DFT results

With r2SCAN, we obtain for V_O with added H near the a-SiO$_{2}$/a-InGaZnO$_{4}$ interface (model 2) (1.7 Å from interface 1 on the amorphous SiO$_{2}$ side) (remark: one site in one model; the passivant doesn't stay bonded at the defect; includes a wider rearrangement of the stack; an unsure charge correction; not checked against measurements) a binding energy of H relative to interstitial H at 5.0 Å into the amorphous SiO$_{2}$, positive for bound, E$_{F}$ at the a-InGaZnO$_{4}$ CBM of 1.40 eV.